First-principles data

At the r²SCAN on r²SCAN+rVV10 geometries level, a surface O atom (bonded to 3 In, and to C of the adsorbate; 0.1 Å above the adsorbate-free surface's top heavy atom) beside intact adsorbed acetylacetone (enol) on clean (111) facet of bixbyite-structured In2O3 (surface coverage 0.56 nm⁻²) (remark: at best metastable, as a reacted form is lower) shows a ground-state q_Bader(O) of -1.22 e and a Q_Bader of O (final state, incl. core-hole charge) of -0.76 e.
According to TASK, an O vacancy with 2 N in place of 2 O beside it near the interface of orthorhombic Hf0.5Zr0.5O2(100) on amorphous Al2O3 (distance from interface 1 into the amorphous Al2O3: 0.7 Å) (remark: one site in one model; shallow levels aren't counted) has a thermodynamically stable charge state at EF = E_VBM of orthorhombic Hf0.5Zr0.5O2 of 2 e and a preferred charge state with EF at the bottom of the conduction band of orthorhombic Hf0.5Zr0.5O2 of -1 e.
At the r²SCAN ΔSCF on r²SCAN+rVV10 geometries level, an O atom (in Cl2HO3Si; bonded to 2 O) of the adsorbed product of the step O-SiHCl2* + O3 → O-SiCl2(OOOH)* (earlier: SiHCl3 binds at O-H and loses Cl as HCl) on α-cristobalite SiO2(101) with 4.9 Q³ silanols/nm² (surface coverage 0.61 nm⁻²) (remark: its lab check passed, but had no case like this; the product may have lower forms) shows an O 1s initial-state shift vs. the substrate line of 3.40 eV.
At the r²SCAN+rVV10 level, an adsorbed Ni adatom on a free-standing single puckered layer of SnSe (remark: the same atoms are lower as another defect; an unsure charge correction; such values missed their lab check) shows a transition level ε(+2/+1) measured from the VBM of 0.01 eV, a transition level ε(+2/+1) measured down from the CBM of 1.38 eV and an ε(+2/+1) vs. vacuum of -4.65 eV.
At the HSE06 level, an Ag_i center in fluorite CaF2 (in the most stable geometry along its diffusion pathway) (remark: depends on the cell's size; not checked against measurements) shows an elastic dipole P at charge +1, Fermi level at the valence band maximum, with Pij = P δij (positive for expansion of the host) of 9.2 eV.
At the r2SCAN level, indium interstitial close to the amorphous Al2O3/amorphous InGaZn4O7 interface (4.6 Å into the amorphous Al2O3 from interface 1, bonded to 5 O at charge +3, bonded to 1 Al + 3 O at charge +1, Fermi level at the VBM of amorphous InGaZn4O7, against tetragonal In) (remark: one site in one model; includes a wider rearrangement of the stack; not converged with the cell's size; not checked against measurements) shows a defect formation energy in charge state +3 of -4.07 eV.
At the PBEsol on HSE06 geometries level, a Pb_Al center in corundum (Al2O3) (charge 0, spin 1/2, about C3 symmetry, nucleus: O with 4 Al at 1.81 to 2.01 Å, 4.21 Å from the atom with the most spin, mean of 3 alike) shows a ¹⁷O hyperfine coupling (Axx + Ayy + Azz)/3 of -6.96 MHz, an anisotropic part b of the ¹⁷O hyperfine interaction (A∥ = a_iso + 2b) of -1.71 MHz and a Voronoi spin population of the atom of 0.011 electrons.
At the harmonic transition-state theory on optB88-vdW//rev-vdW-DF2 level, Al(C2H5)(ad) + H(ad) → Al(ad) + C2H6(ad) on Al/Ru-terminated RuAl(110) (remark: the same calculation in rev-vdW-DF2 missed its lab check on barriers) shows a log10 k_fwd (s⁻¹ per site, unit coverages) at 200 °C of -4.7, a log10 k_fwd (s⁻¹ per site, unit coverages) at 300 °C of -1.6, a log10 k_fwd (s⁻¹ per site, unit coverages) at 400 °C of 0.6 and a log10 of the reverse reaction rate per site in s⁻¹ at unit coverages and 300 °C of 1.6.
At the rev-vdW-DF2 level, CH3C(CH3)NC(CH3)NCH(CH2)CH2 adsorbed on Al-terminated NiAl(100) shows a net Bader charge of the adsorbate of -3.05 e, a ΔΦ (after minus before adsorption) at one adsorbate per 1.49 nm² of -0.56 eV and a maximum harmonic vibrational wavenumber of the adsorbate of 3082 cm-1.
At the LAK on r²SCAN geometries level, AlP (F-43m) with C replacing 3.12% of the P atoms (7.6×10²⁰ cm⁻³) (periodic charge-neutral doping, pristine r2SCAN lattice constants, SOC not included) (remark: not checked against measurements) shows a Fermi-surface band velocity as a fraction of the undoped band's, corrected for folding by the dopant superlattice of 0.98, a fraction of spectral weight remaining in the unfolded band at the Fermi surface (FS) of 97 %, a C character of the band at the Fermi surface of 2.2 % and a band weight on replaced host atom (undoped, at FS) of 2.6 %.
At the r²SCAN ΔSCF on r²SCAN+rVV10 geometries level, an As atom (bonded to 3 H, and to Hf of the surface) of intact adsorbed AsH3 on pristine monoclinic HfO2(001) (surface coverage 0.95 nm⁻²) (remark: its lab check passed, but had no case like this; the surface is metastable, as it has a lower form; its calibration, in a metal, may not carry over) shows an As 3d5/2 BE (vs. E_vac of the adsorbate-free surface, one-point calibration to experiment) of 48.78 eV.
At the RPBE//rev-vdW-DF2 level, SiF3(ads) → SiF2(ads) + F(ads) on the Ir(100) surface (remark: not checked against measurements) shows an energy change of the surface reaction, each species adsorbed on its own of 0.89 eV.
According to optB86b-vdW, AbBcA BaCcB-stacked bilayer Ga2Te3 (α-In2Se3 structure) with the tetrahedral sides facing outward (site letters run upward through the stack, cations lowercase and anions uppercase) (remark: not checked against measurements; rough, as the gap is nearly or fully closed; a layer's own planes slip at some shifts, so it may keep its form only by symmetry; sensitive to the choice of valence shells) has a vdW gap d_vdW (atomic plane to atomic plane) of 3.077 Å.
According to r2SCAN, a Be_Al center in aluminum nitride (AlN) (net spin moment: 1 μB for charge 0, 0 μB for charge -1) (remark: such values missed their lab check) has an effective phonon energy at charge 0, 0/-1 configuration coordinate of 44 meV, a Franck–Condon energy EFC in final charge state -1, from the ground-state geometry of initial charge state 0 of 1.18 eV, a Huang–Rhys factor for lattice relaxation after the charge-state change 0 → -1, evaluated in charge state -1 of 17, an effective phonon energy at charge -1, 0/-1 configuration coordinate of 65 meV and a full width at half maximum of the emission band at 0 K for electron capture at charge 0 of 0.56 eV.
At the r²SCAN+rVV10 level, w-ZnS:Cd with Cd at 25% of cation sites (stress-free, single Zn36Cd12S48 special quasirandom structure, lowest-barrier path found without constraints for polarization reversal in 48 formula units) (remark: not checked against measurements) shows a ferroelectric switching barrier of 81.8 meV per formula unit.
According to r²SCAN with a full core hole, an O atom (neighbours Ga at 1.85 Å (which has 4 O), Ga at 1.96 Å (5 O), Zn at 2.03 Å (4 O)) in non-crystalline Ga-Zn oxide of metal composition Ga:Zn = 1:1 (undefected host, quenched structure no. 4, broadening width 1 eV, energies corrected to reproduce the experimental peak in ZnO) (remark: not checked against measurements; a learned potential made the glass) has a cross section at the 1st of 2 maxima in the O K-edge NEXAFS spectrum of 1.18 Mb and a σ_abs at O K-edge peak 2 of 2 of 0.33 Mb.
According to r2SCAN, an O atom (bonded to 3 Ga; 2.64 Å from the defect) at interstitial H (charge -1; as H on metal; nearest metals Ga at 1.6 Å, Zn at 1.9 Å, Ga at 3.0 Å, Ga at 3.2 Å and Ga at 3.2 Å) in non-crystalline Ga-Zn oxide of metal composition Ga:Zn = 5:1 (remark: not checked against measurements; a learned potential made the glass; usually not the lowest form at this charge; without the cell's charged background, about 0.2 eV higher per unit of positive charge; with the core hole its sign may differ) has an initial-state O 1s binding energy relative to the average for oxygen in the defect-free film of 0.41 eV and a defect-induced initial-state shift in the O 1s binding energy of the same atom of 0.19 eV.
At the HSE06 on r²SCAN geometries level, a Ga atom (bonded to 5 O; 2.78 Å from the defect) at interstitial H (charge -1; as a hydroxyl; nearest metals In at 2.6 Å, In at 2.6 Å, In at 2.6 Å, Ga at 2.8 Å and In at 2.9 Å) in non-crystalline In-Ga oxide of metal composition In:Ga = 2:1 (remark: such values missed their lab check; a learned potential made the glass; it may ionize in a larger cell; metals trap two of the electrons, and in HSE06 such forms are almost never as stable as charge +1) shows a quadrupole interaction constant C_Q of the ⁷¹Ga nucleus of -6.8 MHz.
According to r²SCAN+rVV10, H-passivated Ge(110), one H per top Ge, with 1.5 nm⁻² O added by adsorption (in-plane supercell area: 1.36 nm2) (remark: from a provisional projection) has an ICOHP_avg,before of retained Ge–Ge back bonds for surface Ge that ends up bonded to 1 added O of -5.32 eV and a ⟨ICOHP⟩ of intact Ge–Ge backbonds, after modification, surface Ge with 1 added O of -5.33 eV.
At the r²SCAN+rVV10 level, I-substituted H/4H-SiC(0001) (one H atop each outermost Si, 6.1 H per nm² replaced) (in-plane supercell area: 0.98 nm2) (remark: on the hexagonally stacked one of this polytype's two terraces) shows a number of cleaved back bonds in the supercell of 0.
According to r²SCAN+rVV10, a single Ru adatom at an A step (with a square microfacet) of Re(0001) has a ΔE(terrace → step foot) of -1.202 eV.
According to PBEsol on r²SCAN+rVV10 geometries, (001)-oriented polar orthorhombic Hf0.5Zr0.5O2 (space group Pca2_1) between short-circuited (111)-oriented nickel electrodes (8-cation-plane slab with ordered cations, fcc Ni epitaxially strained to the slab, atomically abrupt contacts, no domain walls, zero of polarization at cubic fluorite) (remark: the same calculation in HSE06 missed its lab check) has an electron SBH at the interface on the tail side of the polarization vector of 1.60 eV, an electron Schottky barrier height with polarization pointing toward the interface of 2.27 eV, an EF − EV at the interface that the polarisation points away from of 2.45 eV and a p-type Schottky barrier with polarisation pointing towards the interface of 1.78 eV.
According to transition-state theory on rev-vdW-DF2//r²SCAN+rVV10, the reaction SiH4(g) + Cl* → SiH3* + HCl(g) (exchange with a surface group; the two bonds swap partners) at a surface Sn atom next to Ge on chlorine-covered germanium (001) 2×1 surface (2.56 nm² simulation cell) (remark: not checked against measurements) has a log rate (base 10, s⁻¹ per free site) with the gas at 1 Torr as the initial state, at 300 °C of -8.6, a log rate (base 10, s⁻¹ per free site) with the gas at 1 Torr as the initial state, at 400 °C of -6.8 and a log rate (base 10, s⁻¹ per free site) with the gas at 1 Torr as the initial state, at 500 °C of -5.5.
At the ωB97M-V//ωB97X-D3(BJ) level, the gas-phase ligand exchange between Ti(CH3CH(CH3)O)4 and Si2H6 yielding TiH(CH3CH(CH3)O)3 and CH3CH(CH3)OSiH2SiH3 (remark: not checked against measurements) shows a ΔH of reaction at 298 K of 65.0 kJ/mol, a ΔG_rxn (100 °C, 1 bar) of 52.6 kJ/mol, a ΔG_rxn (200 °C, 1 bar) of 49.1 kJ/mol, a ΔG_rxn (300 °C, 1 bar) of 45.5 kJ/mol and a ΔG_rxn (400 °C, 1 bar) of 41.9 kJ/mol.